First-principles data

freestanding (001)-oriented antipolar Pbca HfO2 thin film with a thickness of 6 cation layers, indexed on a 10.0 × 5.2 × 5.0 Å cell, bare, doped with 2 N for O and 1 O vacancy per 52 Å² cell, dopants in the second cation layer
functional: r2SCAN on r2SCAN+rVV10 geometries
remark: not checked against measurements; includes a move of the O vacancy to the surface
N solution energy E_sol (NH3 as source, H2O as by-product): 2.640 eV per N
doping-induced change in the vacuum level difference (dopant-side surface minus opposite surface): -0.12 eV

isolated slab of 7 cation layers cleaved from bulk α-Al2O3 (corundum, R-3c) along the (0001) plane, indexed on a 4.8 × 4.8 × 13.0 Å cell, 2×2 cell, bare, doped with 2 N for O and 1 O vacancy per 78 Å² cell, dopants in the outermost cation layer
functional: PBEsol on r2SCAN+rVV10 geometries
remark: not checked against measurements
N solution energy E_sol (NH3 as source, H2O as by-product): 3.866 eV per N
doping-induced change in the vacuum level difference (dopant-side surface minus opposite surface): 0.58 eV